DFT results

Task: estimate the r²SCAN+rVV10 result for monoclinic C32H28CaO14PbS4 (C2/m).
Answer: density of states effective mass of holes 9.6 m₀, effective density of states at the valence band edge at 300 K 7.5e+20 cm^-3 and energy spacing of the two uppermost valence bands 0.59 eV

Task: estimate the r2SCAN meta-GGA result for orthorhombic Ni5Rh6Ir intermetallic (Cmmm).
Answer: magnetic moment 0.7 Bohr magnetons per atom

Q: What does r2SCAN meta-GGA give for tetragonal B2Mg2Rh5Si (P4/mbm)?
A: The Re(ε) at 633 nm is 4.2 and the Im(ε) at 633 nm is 17.

Task: estimate the r²SCAN+U result for monoclinic CuPtWO6 (copper platinum tungsten oxide) (Pc).
Answer: copper electric field gradient (Vzz) 22.6 ×10²¹ V/m², asymmetry parameter of the electric field gradient at Cu 0.48, magnitude of CQ(Cu) 120 MHz, highest Cu NQR frequency 62.3 MHz, tungsten electric field gradient (Vzz) -10.5 ×10²¹ V/m² and asymmetry parameter of the electric field gradient at W 0.90